DFT results

r2SCAN meta-GGA predicts that Cu₂BeSiS₄ (space group I4̄2m, No. 121) has a magnetic moment of 0.00 μ_B/atom. r2SCAN+rVV10 gives ZrBrCl (space group P6̄m2, No. 187) a magnetic moment of 0.00 μ_B/atom.